Simulation summary

## MgCdZn2O4 (space group P3m1, #156)
RPBE results
remark: doubtful: it includes the strain energy of another functional's geometry
formation energy: -1.45 eV/atom

## SrMgSe2 (space group R-3m, #166), +1.5% (0001) biaxial strain
GGA-PBEsol results
lowest q = 0 optical phonon frequency ν_opt (minus sign if imaginary): 113.5 cm⁻¹